DFT results

Be2Si2SbAs3 (C2) / HSE06 with spin-orbit coupling / HSE06 direct–fundamental gap difference including SOC 0.00 eV / HSE06 energy gap without minus with spin-orbit interaction 0.11 eV
BiGeTe3 (C2/m) / HSE06 with spin-orbit coupling / HSE06 direct–fundamental gap difference including SOC 0.00 eV / HSE06 energy gap without minus with spin-orbit interaction 0.70 eV
PbBi2S4 (Pnma) / HSE06 with spin-orbit coupling / HSE06 direct–fundamental gap difference including SOC 0.10 eV / HSE06 energy gap without minus with spin-orbit interaction 0.48 eV
AgHg2AlTe4 (I-42m) / HSE06 with spin-orbit coupling / HSE06 direct–fundamental gap difference including SOC 0.00 eV / HSE06 energy gap without minus with spin-orbit interaction 0.27 eV
SrCd2As2 (Pnma) / HSE06 with spin-orbit coupling / HSE06 direct–fundamental gap difference including SOC 0.00 eV / HSE06 energy gap without minus with spin-orbit interaction 0.06 eV
CuAu2TaTe4 (Pma2) / HSE06 with spin-orbit coupling / HSE06 direct–fundamental gap difference including SOC 0.01 eV / HSE06 energy gap without minus with spin-orbit interaction 0.15 eV
Ag2GeHgSe4 (I-4) / HSE06 with spin-orbit coupling / HSE06 direct–fundamental gap difference including SOC 0.00 eV / HSE06 energy gap without minus with spin-orbit interaction 0.10 eV
LiO2Ta (P63/mmc) / HSE06 with spin-orbit coupling / HSE06 direct–fundamental gap difference including SOC 0.00 eV / HSE06 energy gap without minus with spin-orbit interaction 0.24 eV
K2TaNbO4 (Pmma) / HSE06 with spin-orbit coupling / HSE06 direct–fundamental gap difference including SOC 0.17 eV / HSE06 energy gap without minus with spin-orbit interaction 0.01 eV
Bi3NaO8 (Cmmm) / HSE06 with spin-orbit coupling / HSE06 direct–fundamental gap difference including SOC 0.00 eV / HSE06 energy gap without minus with spin-orbit interaction -0.05 eV
AlCuGeP4Si (I-4) / HSE06 with spin-orbit coupling / HSE06 direct–fundamental gap difference including SOC 0.23 eV / HSE06 energy gap without minus with spin-orbit interaction 0.01 eV
Bi4Se5Te (P-3m1) / HSE06 with spin-orbit coupling / HSE06 direct–fundamental gap difference including SOC 0.00 eV / HSE06 energy gap without minus with spin-orbit interaction 0.66 eV
AgZnAlTe3 (Cm) / HSE06 with spin-orbit coupling / HSE06 direct–fundamental gap difference including SOC 0.00 eV / HSE06 energy gap without minus with spin-orbit interaction 0.09 eV
B2SSe (R3m) / HSE06 with spin-orbit coupling / HSE06 direct–fundamental gap difference including SOC 1.28 eV / HSE06 energy gap without minus with spin-orbit interaction 0.02 eV
Ca3SnTe4 (I4/mmm) / HSE06 with spin-orbit coupling / HSE06 direct–fundamental gap difference including SOC 0.00 eV / HSE06 energy gap without minus with spin-orbit interaction 0.19 eV
BaMg2N2 (P-3m1) / HSE06 with spin-orbit coupling / HSE06 direct–fundamental gap difference including SOC 0.35 eV / HSE06 energy gap without minus with spin-orbit interaction 0.01 eV
CaMgP2Zn (P2/m) / HSE06 with spin-orbit coupling / HSE06 direct–fundamental gap difference including SOC 0.16 eV / HSE06 energy gap without minus with spin-orbit interaction 0.01 eV
AgCu3I4 (I-42m) / HSE06 with spin-orbit coupling / HSE06 direct–fundamental gap difference including SOC 0.00 eV / HSE06 energy gap without minus with spin-orbit interaction 0.23 eV
Ge25Si14Sn (P-4) / HSE06 with spin-orbit coupling / HSE06 direct–fundamental gap difference including SOC 0.00 eV / HSE06 energy gap without minus with spin-orbit interaction 0.08 eV
CuGeI3Sb (P-3m1) / HSE06 with spin-orbit coupling / HSE06 direct–fundamental gap difference including SOC 0.00 eV / HSE06 energy gap without minus with spin-orbit interaction 0.21 eV
kesterite Ag2GeS4Zn / HSE06 with spin-orbit coupling / HSE06 direct–fundamental gap difference including SOC 0.00 eV / HSE06 energy gap without minus with spin-orbit interaction 0.01 eV
CsP2Pa (R-3m) / HSE06 with spin-orbit coupling / HSE06 direct–fundamental gap difference including SOC 0.08 eV / HSE06 energy gap without minus with spin-orbit interaction 0.02 eV
CuGaSeTe (I212121) / HSE06 with spin-orbit coupling / HSE06 direct–fundamental gap difference including SOC 0.00 eV / HSE06 energy gap without minus with spin-orbit interaction 0.17 eV
Bi4Se3Te3 (R3m) / HSE06 with spin-orbit coupling / HSE06 direct–fundamental gap difference including SOC 0.00 eV / HSE06 energy gap without minus with spin-orbit interaction 0.47 eV